First-principles data

crystal & symmetry & functional & polycrystalline shear modulus in the Voigt-Reuss-Hill approximation [GPa] & Hill Young's modulus EH [GPa] & ν_VRH & aggregate shear-wave velocity VS [km/s] & elastic-constant Debye temperature TD [K] \\
\hline
AgAsO₂ & #5 & DFT-PBEsol & 17.09 & 46.06 & 0.347 & 1.763 & 233.1 \\